DFT results

compound & system & theory & remark & result \\
\hline
amorphous HfO$_2$ with 6.7 OH/nm² & inhibitor layer of hexamethyldisilazane (bound by SiMe3(NHSiMe3) + H* → SiC3H9* + SiC3H11N), 1.19 nm² of surface per supercell & HSE06-D3(BJ)//r2SCAN+rVV10 & r2SCAN+rVV10 missed its lab check on layers' densities and losses; one patch of a glass that a learned potential made; this layer may not form & saturation density of molecules, until sites are exhausted or further molecules bind over 0.5 eV more weakly than the first 2.5 molecules per nm² \\
neutral complex [Ce(C$_6$H$_4$O$_2$)(OH)(H$_2$O)$_4$] in water & distorted pentagonal bipyramidal, doublet, ligand bound by 2 phenolic O; ligand, in any protonation state: catecholate & B3LYP-D4/C-PCM with no outer waters & - & maximum harmonic vibrational wavenumber 3838 cm-1 \\
neutral O atom interacting with a second neutral O atom in vacuum & lowest state found, head-on (180° c.m. scattering), c.m. energies & scalar-relativistic CCSD(T) & not checked against measurements & classical turning point at 1 eV 0.932 Å; classical turning point at 3 eV 0.903 Å; classical turning point at 10 eV 0.832 Å; classical turning point at 1000 eV 0.2492 Å; classical turning point at 3000 eV 0.1376 Å \\
Si(111), with one H on each top Si atom & etch step (*Si)GeCl3 + HCl(g) → *SiH + GeCl4(g) (HCl breaking the last Ge-Si back bond), 1.15 nm² cell & r2SCAN+rVV10 & - & interatomic distance between the newly bonded Si and H atoms in the product 1.50 Å \\